r2SCAN+rVV10 predicts that bct In(101) on cubic ZnSe(110) (remark: this method failed a lab check: work of separation) has a work of separation of 0.444 J/m². r2SCAN+rVV10 gives trigonal NiTe2(0001) on rhombohedral GeSb2Te4(0001) (remark: this method failed a lab check: work of separation) a work of separation of 0.310 J/m². r2SCAN+rVV10 predicts that Fm-3m LuS(100) on Cmcm InVO4(001) (remark: this method failed a lab check: work of separation) has a work of separation of 2.41 J/m². r2SCAN+rVV10 predicts that P4/nmm LaCuOS(001) on Pm-3m TlBr(100) has a work of separation of 0.724 J/m², a shortest distance across of 2.58 Å and an interface dipole of 1.04 eV.